{"compound": "α-cristobalite SiO2(101) with 4.9 Cl per nm²", "system": "reaction RuCp2 → Ru(C5H5)* + C5H5* (opening one of the surface's Si-O bonds; RuCp2 = bis(cyclopentadienyl)ruthenium), 1.63 nm² cell", "method": "optB88-vdW//r²SCAN+rVV10", "remark": "not checked against measurements; other bonds change too", "reaction energy (from the separated reactants to the adsorbed products) [eV]": 4.99}
{"compound": "a-HfO2 slab with 6.7 surface OH per nm²", "system": "reaction O-[C3H7Cl2Si]* + HfCl4 → O-HfCl3* + [C3H7Cl2Si]Cl* at a full inhibitor layer of trichloro(propyl)silane (bound by Si(nPr)Cl3 + H* → SiC3H7Cl2* + HCl; 2.5 per nm²), less one molecule per cell,, surface cell area 1.19 nm², p = 10 Pa", "method": "transition-state theory on r²SCAN+rVV10", "remark": "not checked against measurements; an unconfirmed saddle; one patch of a glass that a learned potential made; the product can fall back, so it assumes a further step that takes 1 s; with estimated vibrations", "log10 of the net rate per site in s⁻¹, ignoring competing reactions (150 °C)": -16.3, "log10 of the net rate per site in s⁻¹, ignoring competing reactions (250 °C)": -13.1, "log10 of the net rate per site in s⁻¹, ignoring competing reactions (350 °C)": -11.1}